Q: What does r²SCAN-D4/SMD//B3LYP-D4 give for the aqueous cleavage of the Si-O bond of Si(OSi(OH)3)F2-OSi(OH)3 (a cluster model of SiO2) by water (3 further explicit waters, in pure water, associative path) (remark: this method missed its lab check; the change with temperature is unreliable)?
A: The common logarithm of the transition-state theory (TST) rate per bond per second in pure water at 80 °C is 7.2 and the common logarithm of the transition-state theory (TST) rate per bond per second in pure water at 160 °C is 6.5.

Task: estimate the r²SCAN-D4//ωB97X-D3(BJ) result for the gas-phase dissociative ionization e⁻ + BH(NH2)2 → B(NH2)2 + H⁺ + 2 e⁻ (remark: not checked against measurements).
Answer: 0 K thermochemical threshold energy 17.93 eV

Q: What does HISS give for In_{Si}-V_{Si} in c-Si (net spin 0 μB at charge +1 and 1 μB at charge 0) (remark: it has rearranged away from the named sites; this method missed its lab check)?
A: The (+1/0) CTL above the VBM is 0.48 eV and the (+1/0) CTL below the CBM is 0.93 eV.

Q: What does HSE06-D3(BJ)//r²SCAN+rVV10 give for tris(acetylacetonato)ruthenium adsorbed on amorphous MoO3 with an OH density of 4.1 nm⁻², as a model of native Mo oxide (1.46 nm² cell) (remark: not checked against measurements; an electron probably moves on adsorption; one patch of a glass that a learned potential made; the adsorbed molecule is an ion)?
A: The molecular adsorption energy (negative if bound) is -1.94 eV.

Task: estimate the optB88-vdW//r²SCAN+rVV10 result for the reaction O-[C6H15Si]* + Hf(NMe2)4 → O-Hf(NMe2)3* + [C6H15Si]NMe2 (Hf(NMe2)4 = tetrakis(dimethylamido)hafnium) at a full inhibitor layer of butyl(dimethylamino)dimethylsilane (bound by SiMe2(nBu)(NMe2) + H* → SiC6H15* + C2H7N; 2.1 per nm²) on a-SiO2 with an OH site density of 4.1 sites/nm² (1.45 nm² cell) (remark: not checked against measurements; from a constrained structure, not a true saddle; one patch of a glass that a learned potential made; the slab has a lower form; the true top may be higher).
Answer: apparent barrier (transition state vs. separated reactants) 0.82 eV and transition-state energy relative to the adsorbed state 1.99 eV

Q: What does rev-vdW-DF2 give for SiH3I adsorbed on C49 TiSi2(021) with Si termination (a < c < b setting) (remark: this method missed its lab check on binding energies; some starts fell apart, so it may be short-lived)?
A: The harmonic ΔG_ads at 200 °C, 10 Pa is 0.82 eV, the harmonic ΔG_ads at 300 °C, 10 Pa is 1.07 eV and the harmonic ΔG_ads at 400 °C, 10 Pa is 1.31 eV.

Q: What does r²SCAN give for Na diffusion by exchange with a vacancy in AlNi in #221 (on Al's site, paired with a vacancy of Al)?
A: The Bader charge of Na in the lowest-energy configuration is 0.74 e, the Na magnetic moment in the lowest-energy configuration is 0.0 μB, the relaxation volume in the lowest-energy state is -1.1 Å³, the shortest Na-Ni distance in the lowest-energy state is 2.58 Å and the shortest Na-Al distance in the lowest-energy state is 2.78 Å.

Q: What does GGA-PBEsol give for LuPt2Si2 in #139 (r2SCAN structure)?
A: The G/A (ballistic) across (001) is 0.726 ×10¹⁵ S/m², the G/A (ballistic) across (100) is 0.625 ×10¹⁵ S/m², the G/A (ballistic) across (110) is 0.617 ×10¹⁵ S/m², the G/A (ballistic) across (101) is 0.658 ×10¹⁵ S/m² and the G/A (ballistic) across (111) is 0.636 ×10¹⁵ S/m².

Task: estimate the ωB97M-V/SMD//B3LYP-D4 result for the aqueous cleavage of the Ge-H bond of GeH(GeH3)2-H (a cluster model of germanium) by water (1 further explicit water, in pure water, direct path with no adduct) (remark: this method missed its lab check; ωB97M-V's barriers for Ge and SiGe are far above those from measured etch rates).
Answer: Gibbs free energy barrier at 25 °C (largest rise from the reactants or any preceding minimum) 211.9 kJ mol⁻¹ and common logarithm of the transition-state theory (TST) rate per bond per second in pure water at 25 °C -24.3

Task: estimate the r²SCAN on HSE06 geometries result for Ge on Si's site in Si2N2O in Cmc21 (charge -1, spin 1/2, about C1 symmetry, nucleus: O with 1 Si at 1.61 Å and 1 Ge at 1.89 Å, 1.89 Å from the atom with the most spin) (remark: this charge is never the stable one; in a test radical the isotropic part was over 25% off the all-electron value).
Answer: ¹⁷O Fermi contact term -161 MHz and oxygen-17 anisotropic hyperfine constant b, defined by A∥ = a + 2b -29.5 MHz

Task: estimate the ωB97M-V//ωB97X-D3(BJ) result for gaseous MoCl2(NEtMe) (name: dichloro(ethylmethylamido)molybdenum) (remark: not checked against measurements).
Answer: EA_adiab 1.35 eV

Q: What does optB88-vdW//rev-vdW-DF2 give for the dissociation of adsorbed Zn(C2H5)F into adsorbed Zn(C2H5) and F on Ir(111) (remark: the same calculation in rev-vdW-DF2 missed its lab check; no saddle was found on the path; the top lies below the separated reactants or products)?
A: The energy of the highest point on the proposed path relative to the adsorbed reactant is 0.14 eV and the maximum energy along the proposed reaction path, relative to the gas-phase reactant is -1.26 eV.

Q: What does ωB97M-V//ωB97X-D3(BJ) give for the gas-phase electron–CF2ClI collision process yielding the CFClI⁺ fragment ion, a neutral F atom and 2 free electrons?
A: The 0 K thermochemical threshold energy is 12.69 eV.

Q: What does r²SCAN+rVV10 give for nitrogen-doped TiO2 (anatase) with oxygen vacancies (O sites per 8 f.u.: 2 substituted, 1 empty) (lowest arrangement found, stress-free, space group C2/m) (remark: not checked against measurements)?
A: The shortest lattice parameter is 3.718 Å, the intermediate unit-cell dimension is 3.880 Å, the longest cell parameter is 9.866 Å, the cell volume divided by the number of formula units is 35.55 Å³ and the maximum atomic displacement from ideal positions is 1.21 Å.

Q: What does rev-vdW-DF2 give for atomic I adsorbed on Al-terminated RuAl(100) (remark: this method missed its lab check on binding energies)?
A: The harmonic ΔG_ads at 200 °C, 10 Pa is -2.13 eV, the harmonic ΔG_ads at 300 °C, 10 Pa is -1.93 eV and the harmonic ΔG_ads at 400 °C, 10 Pa is -1.73 eV.

Q: What does r²SCAN+rVV10 give for one Re atom on free-standing monolayer h-BN with a single B vacancy (remark: this method missed its lab check; a second code binds it more weakly)?
A: The −ΔE_ads at the most stable site, relative to the free atom is 9.07 eV and the energy at the top of the pass-through barrier, relative to the atom far from the sheet is -7.95 eV.

Task: estimate the optB88-vdW//rev-vdW-DF2 result for ring opening of adsorbed cyclo[CCCHCHCH] to CHCHCHCC* on Mo(111) (remark: the same calculation in rev-vdW-DF2 missed its lab check).
Answer: energy barrier for the surface reaction from the adsorbed initial state 0.94 eV

Task: estimate the HSE06 on r²SCAN geometries result for an O atom (bonded to 1 In, 1 Ga and 1 Zn; 3.19 Å from the defect) at interstitial H (charge +1; as a hydroxyl; nearest metals Zn at 2.5 Å, In at 2.6 Å, In at 2.6 Å, In at 2.7 Å and Ga at 2.9 Å) in amorphous InGaZnO4 of low density (5.53 g/cm³) (remark: such values missed their lab check; a learned potential made the glass).
Answer: ¹⁷O quadrupolar coupling constant C_Q 5.69 MHz

Task: estimate the r²SCAN result for Pd_{Ga} in wurtzite GaN (net spin 2 μB at charge +1 and 3 μB at charge 0) (remark: such values missed their lab check).
Answer: free-to-bound emission linewidth at 0 K (electron capture in charge state +1) 0.38 eV

Task: estimate the DLPNO-CCSD(T)/CBS//B3LYP-D4 plus ωB97M-V/SMD solvation result for Si-Si bond cleavage in Si(SiH3)(OH)2-SiH3 (a cluster model of silicon) by HCl in aqueous solution (3 further explicit waters, etchant at 1 mol/L, its parts already together, direct path with no adduct) (remark: this method missed its lab check).
Answer: relative Gibbs energy of the pre-reactive complex (25 °C, separated reactants as zero) 8.4 kJ mol⁻¹, Gibbs energy at 25 °C of the activated complex (forming Si···Cl, breaking Si···Si, transfer of 3 H) minus that of the isolated reactants 115.4 kJ mol⁻¹ and ΔG of the product complex vs. separated reactants (25 °C) -79.4 kJ mol⁻¹

Q: What does LAK give for a W vacancy in a stack of orthorhombic Hf0.5Zr0.5O2 between W(001) electrodes with 6.0 more O per nm² (in the electrode's outer plane at interface 1, at a site bonded to 2 O + 6 W, 7.5×10¹³ per cm²) (remark: one site in one model; includes another atom's leaving its site; includes a wider rearrangement of the stack; far spins add noise; not checked against measurements)?
A: The formation energy at the electrode's Fermi level (against bcc W) is 0.76 eV.

Q: What does r²SCAN+rVV10 give for the reaction Br* + H* → HBr(g) (recombinative desorption) at an atom of a step's edge and a top atom bonded to it (C-Br and Si-H) on bilayer-stepped 4H-SiC(0001), otherwise H-saturated (2.62 nm² cell) (remark: a structure isn't fully relaxed; its electronic state is in doubt)?
A: The R(Br-H) in the transition-state geometry, new bond is 2.28 Å, the TS bond length of the Si–H bond that is cleaved is 1.53 Å, the TS bond length of the C–Br bond that is cleaved is 3.20 Å and the lower bound on ν_imag at the transition state is 467 cm^-1.

Q: What does transition-state theory on optB88-vdW//r²SCAN+rVV10 give for MoO2Cl2 adsorbed on a full inhibitor layer of aniline (bound by aniline → C6H6N* + ½ H2; 1.9 per nm²) on clean Ru(0001) surface (1.57 nm² cell, gas at 10 Pa) (remark: not checked against measurements; with estimated vibrations)?
A: The log10 of the equilibrium fractional coverage of the molecular (non-dissociated) precursor state at 400 °C, ignoring its reactions is 0.0.

Q: What does rev-vdW-DF2 give for solid C4H9F3Ge (SMILES [CH3][Ge]([CH3])([CH3])[C](F)(F)F) (molecular crystal, space group P21/m, 2 formula units per primitive cell, hypothetical packing copied from the Si analogue) (remark: this method missed its lab check on differences between like compounds; melting and decomposition are ignored; this functional's sublimation energies depend on the pseudopotentials)?
A: The common logarithm of the equilibrium vapor pressure in Pa at -100 °C is -1.1, the common logarithm of the equilibrium vapor pressure in Pa at -50 °C is 2.3, the common logarithm of the equilibrium vapor pressure in Pa at 0 °C is 4.4, the common logarithm of the equilibrium vapor pressure in Pa at 25 °C is 5.2 and the T_sub(P_vap = 1 Torr) is 220 K.